Simulation summary

ScGaAl2O6 (R3), neutral O vacancy (site 1 of 2), 40-atom cell, from the pure elements
functional: SevenNet-l3i5 (machine-learned potential)
formation energy: 6.7 eV

ilmenite zinc tin trioxide(0001), 4.7 Å film
functional: DFT-PBEsol
mean distance to the nearest neighbour: 1.925 Å
distance between the film's outermost nuclei: 2.788 Å
shortest distance between two atoms: 1.891 Å

ordered CdTe$_{0.25}$Se$_{0.75}$ (P-43m)
functional: DFT-PBEsol
transverse speed of sound in a polycrystal: 1.606 km/s
elastic Debye temperature: 174.0 K

orthorhombic manganese monophosphide(001), 11.7 Å film
functional: DFT-PBE
surface energy: 2.0 J/m2

2H-copper(I) gallium oxide(11-20), 4.5 Å film
functional: PBE+D3(BJ)
remark: doubtful: it includes the strain energy of another functional's geometry
surface energy: 1.3 J/m2

As$_3$Ca$_2$Cs$_5$ (I4/mmm)
functional: RPBE
electron effective mass: 0.24 m_e

ordered W$_{0.5}$Mo$_{0.5}$S$_2$ (Cm), ultrathin sheet, 1 layer
functional: r2SCAN+D3(BJ)
electron affinity: 4.2 eV

ordered Sn$_{0.5}$Ge$_{0.5}$O$_2$(010) (Cmmm), 6.6 Å film
functional: HSE06@PBE
ionization potential: 9.1 eV

LaPd$_5$ (P6/mmm), neutral palladium-site vacancy (6-fold site), 36-atom cell, Pd-rich
functional: DFT-PBEsol
remark: doubtful
formation energy: 1.1 eV

BInNSb (P3m1)
functional: rev-vdW-DF2
volume: 18 Å³/atom

GaMnNi$_2$(100) (I4/mmm), 5.7 Å film
functional: DFT-PBE
density of states within about 0.2 eV of the Fermi level: 0.670 states/eV per atom
spin polarisation near the Fermi level: -32.00 %
largest spin moment on one atom: 3.797 μB

AlAs$_2$In$_3$P$_2$ (Fmm2)
functional: HSE06@PBE
theoretical band gap: 1.3 eV